DFT results

compound	symmetry	method	result
tetragonal Ca2LaAgF8	I4/mmm, tetragonal	r2SCAN	me* (∥ ab) 0.62 m₀; conduction-band effective mass along c 0.68 m₀
triclinic C4H18N2O9P2Zn	P-1, triclinic	r2SCAN+rVV10	elastic stiffness constant C11 42.2 GPa; elastic stiffness constant C12 18.2 GPa; elastic stiffness constant C13 22.9 GPa; elastic stiffness constant C22 51.4 GPa; elastic stiffness constant C23 15.6 GPa; elastic stiffness constant C33 50.7 GPa